DFT results

When Al(C2H5)2Cp adsorbed on Al-terminated Al3Ti(110) is calculated with r2SCAN+rVV10//rev-vdW-DF2 (remark: the same calculation in rev-vdW-DF2 missed its lab check), the formation energy (against Al(C2H5)2Cp(g)) is -1.12 eV and the formation energy, ΔE_form, using solid Al, CH4 gas and H2 gas as references is 8.54 eV.

We ran r2SCAN+rVV10 on a surface Cu atom (bonded to 9 Cu, and to O of the adsorbate; 0.1 Å above the adsorbate-free surface's top heavy atom; one of 2 alike) beside reacted SO2Cl2 (split into O2S (on Cu) and 2 × Cl (on Cu)) on bare Cu(111) (coverage 1.14 per nm²) (remark: other products may be lower) and found that its min. Cu-Cu bond distance is 2.50 Å, its longest Cu–Cu bond length is 2.62 Å and its interatomic distance of the Cu-O bond (substrate to adsorbate) is 2.02 Å.